Calculated properties

PBEsol on r2SCAN geometries gives boron in place of an molybdenum atom in amorphous MoN (arithmetic mean over sites) (remark: not checked against measurements; a learned potential made the glass; other atoms move most in some hops; only 1 site gave a value; sites were chosen for an easy hop of the host's atom) a vacancy-mechanism activation energy referenced to Mo self-diffusion, ΔE<sub>m</sub> − E<sub>b</sub> with E<sub>b</sub> positive for attraction of -0.22 eV.